Simulation summary

amorphous InGaZnO4 of low density (5.24 g/cm³), O atom (of a hydroxyl; neighbours In at 2.02 Å (which has 4 O), In at 2.12 Å (5 O); H at 0.996 Å; 1.0 Å from the defect) at interstitial H (charge +1; as a hydroxyl; nearest metals Zn at 2.4 Å, In at 2.5 Å, In at 2.7 Å, In at 2.7 Å and Zn at 3.6 Å) | HSE06 ΔSCF on r2SCAN geometries (remark: a learned potential made the glass; without the cell's charged background, about 0.2 eV higher per unit of positive charge) | ΔBE(O 1s) relative to the O mean in the defect-free film 0.94 eV
monoclinic HfO2(010) between Mo(110) electrodes, O atom (bonded to 3 Hf at 2.06 to 2.10 Å; 3.5 Å into the monoclinic HfO2(010) from the electrode's outer plane) in a stack | r2SCAN ΔSCF (remark: atoms' shifts narrowly missed their lab check; one small model of the interface; the shift's zero is unsure by a few tenths of an eV) | EB − ⟨EB⟩ for O 1s (average taken in monoclinic HfO2(010), 3–5.5 Å from the metal) -0.13 eV
HfZrO4 [Pc], N_i center, polar orthorhombic phase, Hf and Zr in alternate (001) planes, charge -3, on the O site with 2 Zr at 2.04 to 2.16 Å and 1 Hf at 2.13 Å, atom: O with 1 Hf at 2.07 Å, 3 Zr at 2.12 to 2.67 Å, 1 N at 2.32 Å and 5 O at 2.38 to 2.66 Å, part of the defect | r2SCAN ΔSCF (remark: such values missed their lab check; metastable, as the same atoms form a lower defect) | O 1s binding energy minus its site-averaged value in the defect-free lattice -1.39 eV | O 1s initial-state CLS vs. site-averaged O in the defect-free host -1.22 eV | final-state contribution to the O 1s core-level shift relative to the average over O sites in the perfect crystal -0.17 eV
amorphous In-Ga-Zn oxide (In:Ga:Zn = 4:1:1), O atom (neighbours Ga at 1.82 Å (which has 4 O), Zn at 2.07 Å (5 O), In at 2.10 Å (6 O); 2.65 Å from the defect) at interstitial H (charge -1; as H on metal; nearest metals In at 1.7 Å, In at 2.1 Å, In at 3.1 Å, Ga at 3.2 Å and Ga at 3.4 Å) | LAK ΔSCF on r2SCAN geometries (remark: not checked against measurements; a learned potential made the glass; usually not the lowest form at this charge; without the cell's charged background, about 0.2 eV higher per unit of positive charge) | ΔBE(O 1s) relative to the O mean in the defect-free film -0.20 eV